First-principles data

Task: estimate the PBEsol result for Pt_Ni in Au2 Ni1 Sc3 (P4/mmm) (substitution level 1/4).
Answer: density of states N(E) averaged over approximately E_F ± 0.4 eV 0.793 states/eV per atom

Task: estimate the HSE06+D3(BJ) result for Te substituting for I (site 1 of 2) in H2I3 (Fdd2) (1 in 18) (remark: doubtful).
Answer: density of states N(E) averaged over approximately E_F ± 0.4 eV 0.189 states/eV per atom

Task: estimate the rVV10 result for Nb2W2S7Se (P1).
Answer: density of states N(E) averaged over approximately E_F ± 0.4 eV 0.514 states/eV per atom

Task: estimate the SCAN+rVV10 result for HfFeCo4 (F-43m).
Answer: density of states N(E) averaged over approximately E_F ± 0.4 eV 0.840 states/eV per atom, spin polarization P close to the Fermi level -52.21 % and max. atomic spin moment m_s 3.075 μB

Task: estimate the vdW-DF-C09 result for Al4 Au3 Ir1 La2 (C222).
Answer: density of states N(E) averaged over approximately E_F ± 0.4 eV 0.586 states/eV per atom

Q: What does r²SCAN+SOC give for Bi_Sb (site 1 of 2) in Sb5 Sr8 Te1 (I-4) (substitution level 1/10)?
A: The density of states N(E) averaged over approximately E_F ± 0.4 eV is 0.452 states/eV per atom.

Task: estimate the r2SCAN result for neutral V_Ir in Ca1 In7 Ir2 (I4/mmm) (30-site supercell).
Answer: density of states N(E) averaged over approximately E_F ± 0.4 eV 0.440 states/eV per atom

Q: What does r2SCAN give for Co_Rh in La1 Rh1 Sn2 (R-3m) (substitution level 1/8)?
A: The density of states N(E) averaged over approximately E_F ± 0.4 eV is 0.542 states/eV per atom.

Q: What does HSE06 give for Ag2 Ga1 Ge1 Sr1 (I4mm)?
A: The density of states N(E) averaged over approximately E_F ± 0.4 eV is 0.331 states/eV per atom.

Q: What does optB86b-vdW give for Zr substituting for Hf in YHfB4 (P-3m1) (1 in 9)?
A: The density of states N(E) averaged over approximately E_F ± 0.4 eV is 0.230 states/eV per atom.

Task: estimate the HSE06 result for neutral Ir_Sb in Ir2 Sb1 Y5 (Fmmm) (32-site supercell).
Answer: density of states N(E) averaged over approximately E_F ± 0.4 eV 0.669 states/eV per atom

Task: estimate the PBEsol result for In2 Nb3 Zn1 (P4/mmm).
Answer: density of states N(E) averaged over approximately E_F ± 0.4 eV 0.494 states/eV per atom